Calculated properties

Crystal & Space group & System & Theory & Remark & Principal ⁶⁹Ga hyperfine value (smallest in size) [MHz] & Principal ⁶⁹Ga hyperfine value (middle in size) [MHz] & Principal ⁶⁹Ga hyperfine value (largest in size) [MHz] \\
\hline
monoclinic gallia & - & Zn on the Ga site paired with the Li interstitial, charge +2, spin 1, on the Ga site with 4 O at a mean 1.84 Å, about Cs symmetry, nucleus: Ga with 6 O at 1.92 to 2.06 Å, 2.02 Å from the atom with the most spin, mean of 2 alike & HSE06 & the isotropic part lacks core polarization & -28.6 & -29.1 & -29.4 \\
wurtzite gallium(III) nitride & - & Rh on the Ga site, charge -1, spin 3/2, about C3v symmetry, nucleus: Ga with 4 N at 1.95 Å, 5.19 Å from the atom with the most spin & HSE06 & the isotropic part lacks core polarization & 4.65 & 4.65 & 5.99 \\
ZB gallium(III) arsenide & - & B on the Ga site paired with the H interstitial, charge 0, spin 1/2, about C3v symmetry, nucleus: Ga with 4 As at 2.43 to 2.45 Å, 2.43 Å from the atom with the most spin, mean of 3 alike & HSE06 & the isotropic part lacks core polarization & -53.7 & -54.9 & -55.4 \\
zinc blende gallium(III) phosphide & - & N on the P site paired with a Ga vacancy, charge -2, spin 1/2, about C1 symmetry, nucleus: Ga with 4 P at 2.34 to 2.38 Å, 2.34 Å from the atom with the most spin & HSE06 & the isotropic part lacks core polarization & -38.9 & -42.5 & -44.7 \\
cassiterite (stannic oxide) & - & Ga on the Sn site paired with Ga on the Sn site, charge -1, spin 1/2, about Cs symmetry, nucleus: Ga with 6 O at 1.92 to 2.17 Å, part of the defect, 2.17 Å from the atom with the most spin & HSE06 & the isotropic part lacks core polarization & -31.6 & -32.0 & -32.5 \\
MgO & Fm-3m & Ga on Mg's site next to a vacancy of Mg, charge +2, spin 3/2, about C2v symmetry, nucleus: Ga with 6 O at 1.97 to 2.10 Å, part of the defect, 3.58 Å from the atom with the most spin & HSE06 & the isotropic part lacks core polarization & -1.42 & -1.88 & -2.06 \\